ruthenium(III) bromide (P63/mcm, No. 193), neutral Cu_i, supercell size: 24 atoms; optB86b-vdW; density of electronic states g(E) within roughly 0.4 eV on either side of the Fermi level: 0.660 states/eV per atom
Mn4FeNi5 (P2/m, No. 10); DFT (r2SCAN) (remark: doubtful: it includes the strain energy of another functional's geometry); mixing energy relative to Mn2Fe3 and Mn2Ni3 in the R-3m structure: -50.58 meV atom⁻¹